First-principles data

* monoclinic ZrO2, Os_Zr, charge +2, spin 1, about C1 symmetry, nucleus: Zr with 7 O at 2.04 to 2.27 Å, 3.46 Å from the atom with the most spin: hybrid DFT (HSE06) (remark: hardly checked against measurements for such a metal; the isotropic part lacks core polarization) axial hyperfine parameter b of ⁹¹Zr (defined by A∥ = a + 2b) -1.01 MHz
* HfO2 (Pca21), Ti on Hf's site next to Zr on Hf's site, charge -1, spin 1/2, about C1 symmetry, nucleus: Zr with 7 O at 2.04 to 2.30 Å, part of the defect, 3.73 Å from the atom with the most spin: hybrid DFT (HSE06) (remark: hardly checked against measurements for such a metal; the electron may be partly the host's own; the isotropic part lacks core polarization) axial hyperfine parameter b of ⁹¹Zr (defined by A∥ = a + 2b) -0.19 MHz
* HfZrO4 (Pc, No. 7), Y_Zr, polar orthorhombic phase, Hf and Zr in alternate (001) planes, charge 0, spin 1/2, about C1 symmetry, nucleus: Zr with 7 O at 1.98 to 2.27 Å, 3.12 Å from the atom with the most spin: r2SCAN on HSE06 geometries (remark: a lower, rearranged state exists; the isotropic part lacks core polarization; in a test radical the isotropic part was over 25% off the all-electron value) axial hyperfine parameter b of ⁹¹Zr (defined by A∥ = a + 2b) -0.37 MHz
* zircon-type ZrSiO4, Al_Si–Va_O center, charge +2, spin 1/2, about C1 symmetry, nucleus: Zr with 8 O at 2.11 to 2.31 Å, 2.18 Å from the atom with the most spin: hybrid DFT (HSE06) (remark: the isotropic part lacks core polarization) axial hyperfine parameter b of ⁹¹Zr (defined by A∥ = a + 2b) -0.83 MHz